One impact of a neutral 50 eV Ar atom on α-cristobalite SiO2(101) with 4.9 single silanols per nm², after adding 2.5 HF per nm² (incident along the normal, on a line that passes 1.30 Å from O 1.1 Å below the top and 0.26 Å from Si 2.1 Å below the top, slab at 0 K, at the moment of the greatest force on the projectile) was studied in r2SCAN molecular dynamics (remark: one trajectory, not a mean), where its force on the projectile equals 69.9 eV/Å, its distance from the projectile to the nearest Si atom equals 1.42 Å, its depth of the projectile (below the host's highest atom, negative above it) equals 0.93 Å and its kinetic energy of the projectile equals 10.23 eV.

One impact of a neutral 50 eV Ar atom on Si(100)-(2×1):Cl with one Cl per dimer Si atom (incident at 55° from the normal, on a line that passes 0.91 Å from Cl 1.9 Å above the top and 1.65 Å from Si 1.2 Å below the top, slab at 0 K, at the moment of the greatest force on the projectile) was studied in r2SCAN molecular dynamics (remark: one trajectory, not a mean), where its force on the projectile equals 42.2 eV/Å, its distance from the projectile to the nearest Cl atom equals 1.51 Å, its depth of the projectile (below the host's highest atom, negative above it) equals -2.50 Å and its kinetic energy of the projectile equals 26.03 eV.